Simulation summary

crystal & symmetry & system & theory & remark & result \\
\hline
amorphous Al2SiO5 & - & reaction Si-O + HCl → Si-Cl + H-O of one molecule with one Si-O bond, mean over 2 typical bonds & rev-vdW-DF2 on r²SCAN+rVV10 geometries & barely checked against measurements; a learned potential made the glass; probably about 0.2 eV too low, to judge by coupled cluster on molecules; the search is unsure in glasses with a metal; many such bonds gave no path; the molecule may have easier ways to react; at some sites it includes the molecule's move from another atom, where it may react more easily & reaction barrier measured from the molecule's most stable state beside the bond 1.93 eV \\
amorphous Ga-Zn oxide (Ga:Zn = 2:1) & - & Ga atom (bonded to 4 O; 3.94 Å from the defect) at interstitial H (charge +1; as a hydroxyl; nearest metals Ga at 2.3 Å, Ga at 2.4 Å, Ga at 2.6 Å, Ga at 3.3 Å and Ga at 3.3 Å) & HSE06 on r²SCAN geometries & such values missed their lab check; a learned potential made the glass & ⁷¹Ga NMR quadrupolar coupling parameter C_Q -13.3 MHz \\
polar orthorhombic (Pca21) HfO$_{2}$ with Pr on 18.8% of the cation sites and compensating vacancies on 4.69% of the O sites & - & stress-free, one quasi-random Hf26Pr6O61 cell & DFT-PBEsol & not checked against measurements; the polar phase is strongly distorted & one third of the trace of the optical dielectric tensor 4.99 \\
hydroxylated monoclinic ZrO$_{2}$ (001) facet with 7.5 μ-OH groups per nm² & - & N atom (in C7H11HfN; bonded to 2 C and Hf, and to Zr of the surface) of the adsorbed product of the step O-H* + O-Hf(C5H5)(NMe2)2* → (O)2Hf(C5H5)(NMe2)* + HNMe2 (earlier: HfCp(NMe2)3 binds at O-H and loses NMe2 as HNMe2), coverage 0.93 per nm² & HSE06 ΔSCF on r²SCAN+rVV10 geometries & its lab check passed, but had no case like this; the product may have lower forms & N 1s binding energy (referenced to the vacuum level of the adsorbate-free surface, calibrated to one measured line) 402.95 eV \\
amorphous multicomponent oxide with In, Ga and Zn cations in a mole ratio of 2:1:2 & - & O atom (bonded to 1 In, 1 Ga and 1 Zn at 1.80 to 2.10 Å), defect-free, quenched sample 6 & LAK on r²SCAN geometries & such values missed their lab check; a learned potential made the glass & ¹⁷O NMR quadrupolar coupling parameter C_Q 4.33 MHz \\
monoclinic hafnia & No. 14 & C$_{O}$-Nb$_{Hf}$ complex, charge -2, spin 1/2, on the O site with 4 Hf at a mean 2.20 Å, about C1 symmetry, nucleus: Hf with 7 O at 2.05 to 2.27 Å, 3.43 Å from the atom with the most spin & PBEsol on HSE06 geometries & - & site spin magnetisation (Voronoi-cell integration) 0.010 electrons \\
amorphous Ga-Zn oxide (Ga:Zn = 1:1) & - & H atom (neighbours Ga at 1.55 Å (which has 4 O), Zn at 2.11 Å (4 O); nearest O at 2.28 and 2.48 Å) at interstitial H (charge -1; as H on metal; nearest metals Ga at 1.5 Å, Zn at 2.1 Å, Ga at 2.7 Å, Zn at 2.9 Å and Ga at 3.1 Å) & LAK on r²SCAN geometries & such values missed their lab check, which had only other elements; a learned potential made the glass; usually not the lowest form at this charge; includes a lasting rearrangement of the glass & nuclear quadrupole coupling constant C_Q of ²H 0.091 MHz; asymmetry parameter η of the electric field gradient tensor 0.05 \\
bare TiN(100) & - & ordered monolayer of the thiol C12H23F3S (R-SH → RS* + ½ H2, R = 12,12,12-trifluorododecyl), 3.74 molecules per nm², 1 per cell & r²SCAN+rVV10 on rev-vdW-DF2 geometries & this kind of calculation missed its lab check; such changes were mostly too negative & ΔWF upon coating 2.43 eV \\
bare Pt(111) & - & ordered monolayer of the phosphonic acid C6H2F5O3P (R-PO(OH)2 → RPO3H* + ½ H2, R = pentafluorophenyl) & rev-vdW-DF2 & this kind of calculation missed its lab check; at one density or more, includes a rearrangement of the surface & packing density with the lowest energy per molecule among 3, 3.75 and 4.28 3.75 molecules/nm² \\
3C-silicon carbide & - & Pt$_{Si}$ defect, 3C polytype, charge -1, spin 3/2, about Td symmetry, nucleus: C with 4 Si at 1.88 to 1.89 Å, 3.62 Å from the atom with the most spin, mean of 12 alike & DFT-HSE06 & - & isotropic HFCC for ¹³C 0.80 MHz; dipolar ¹³C hyperfine coupling constant T (A∥ = a$_{iso}$ + 2T) 0.19 MHz; site spin magnetisation (Voronoi-cell integration) 0.007 electrons; site-projected net spin of p character (PAW sphere) 0.002 electrons \\
HZO & No. 7 & Sc$_{Hf}$-V$_{O}$ complex, on the O site with 2 Hf + 1 Zr neighbours at a mean 2.11 Å, net spin 1 μB at charge 0 and 0 μB at charge -1, in a metastable form at charge -1 & HISS & such values missed their lab check & vertical transition energy for radiative electron capture, initial charge state 0 0.43 eV; vertical electron photoionization energy of the defect in charge state -1 2.33 eV \\
alpha-germanium & - & In$_{Ge}$-V$_{Ge}$ complex, net spin 0 μB at charge -1 and 1 μB at charge -2 & HISS & it has rearranged away from the named sites; the spin is unsure; such values missed their lab check & vertical transition energy for radiative electron capture, initial charge state -1 0.56 eV; vertical electron photoionization energy of the defect in charge state -2 0.61 eV; vertical transition energy for radiative hole capture, initial charge state -2 0.45 eV; Franck-Condon photoionization energy for hole release from charge -1 0.50 eV \\
diamond cubic silicon & - & B$_{Si}$-Si$_{i}$ complex, net spin 0 μB at charge +1 and 1 μB at charge 0 & DFT-r2SCAN & one charge is never the lowest (negative U); this method missed its lab check & (+/0) defect level above the top of the valence band 0.70 eV; (+/0) defect level below the bottom of the conduction band 0.08 eV \\
α-aluminum oxide & - & Ga$_{Al}$-La$_{Al}$ complex, charge -2, atom: O with 2 Al at 1.77 to 1.86 Å and 1 La at 2.10 Å, 2.1 Å from the defect & HSE06 ΔSCF on r²SCAN geometries & such values missed their lab check & ΔBE(O 1s) vs. defect-free bulk -2.50 eV \\
tantalum disilicide & No. 180 & P bound to the Ta vacancy, P next to 7 Si and 2 Ta, including the vacancy's formation, P taken from P2 gas, removed Ta referred to the pure element & r²SCAN+rVV10 on rescaled r²SCAN geometries & not checked against measurements & E$_{sol}$ (no ZPE) 3.52 eV; solution energy E$_{sol}$ with r²SCAN ZPE 3.53 eV \\
CH3CH2O adsorbed on Ru(0001) precovered with 0.6 cymene per nm² & - & 1.59 nm² cell, cymene: p-cymene & rev-vdW-DF2 & this method missed its lab check on clean surfaces; the clean surface's cell may differ in width & adsorption energy relative to that on the clean surface (positive = destabilized) 0.09 eV \\
β-silicon nitride & No. 176 & B$_{Si}$-V$_{N}$ complex, on the N site with 3 Si neighbours at a mean 1.73 Å, net spin 1 μB at charge -1 and 0 μB at charge -2 & DD-r²SCAN & one charge is never the lowest (negative U); the pair isn't bound at some charges; one vibration describes it poorly; such barriers missed their lab check, and real ones can be far lower & classical electron trapping barrier from configuration-coordinate potential energy curves, defect charge -1 before capture 0.04 eV; Marcus barrier for electron capture in charge state -1 0.01 eV; activation barrier for capture of a hole at charge -2, Marcus model 1.28 eV \\
H elimination from adsorbed cyclo[CH$_{2}$CH$_{2}$CH$_{2}$CH$_{2}$CH] to cyclo[CH$_{2}$CH$_{2}$CH$_{2}$CHCH]* and H* on the tetragonal MoSi$_{2}$(110) surface terminated by both Mo and Si & - & - & optB88-vdW//rev-vdW-DF2 & the same calculation in rev-vdW-DF2 missed its lab check; only an estimate, as no saddle converged & reaction barrier measured from the adsorbed reactant 0.61 eV \\
iron monoaluminide & No. 221 & (111) facet, 16.4 Å slab, with a stepped cut in a cell of 4.02 × 6.96 Å, for the Al atom 0.23 Å below the outermost atom & DFT-r2SCAN & a lower, probably false magnetic state was set aside & q$_{Bader}$ 1.17 e; shortest Al-Fe interatomic distance 2.447 angstrom \\
amorphous multicomponent oxide with In, Ga and Zn cations in a mole ratio of 1:3:6 & - & Ga atom (bonded to 4 O; 3.47 Å from the defect) at interstitial H (charge -1; as a hydroxyl; nearest metals Zn at 2.2 Å, Zn at 2.4 Å, Ga at 2.4 Å, Zn at 2.7 Å and Zn at 2.8 Å) & DFT-r2SCAN & such values missed their lab check; a learned potential made the glass; metals trap two of the electrons, and in HSE06 such forms are almost never as stable as charge +1; includes a lasting rearrangement of the glass & ⁷¹Ga NMR quadrupolar coupling parameter C_Q 15.9 MHz; asymmetry parameter η of the electric field gradient tensor 0.34 \\
CH$_{3}$NCH$_{2}$ adsorbed on the Co/Si-terminated CoSi$_{2}$(110) surface & - & - & optB88-vdW//rev-vdW-DF2 & the same calculation in rev-vdW-DF2 missed its lab check & chemisorption or physisorption energy (negative if bound) -1.98 eV; formation energy E$_{f}$ with respect to gaseous CH$_{4}$, NH$_{3}$ and H$_{2}$ 1.07 eV \\
wurtzite cadmium sulphide & No. 186 & Re$_{Cd}$ defect, with the pure elements as reservoirs & r²SCAN+rVV10 with HSE06 band edges & not checked against measurements & formation energy ΔE$_{f}$ with the Fermi level at the center of the bandgap 3.47 eV; thermodynamically stable charge state at E$_{F}$ = E$_{VBM}$ + E$_{g}$/2 1 e \\
the gas-phase ligand exchange ZrCl4 + SiF4 → ZrCl3F + SiClF3 & - & - & CCSD(T)//ωB97X-D3(BJ) & not checked against measurements & H(products) − H(reactants) at 298 K 41.9 kJ/mol \\
adsorbed CH$_{3}$CH$_{2}$O on Ir(111) bearing 1.9 preadsorbed 1,1,1,5,5,5-hexafluoroacetylacetonate (hfac) groups per nm² & - & 1.61 nm² cell, hfac: hexafluoroacetylacetonate & rev-vdW-DF2 & - & minimum bond length from adsorbed-species oxygen to surface iridium 2.12 angstrom; r$_{max}$(C–H), adsorbate-internal bonds 1.14 angstrom; internal C-C bond length of the adsorbate 1.51 angstrom; d_C–O of the adsorbed species 1.44 angstrom \\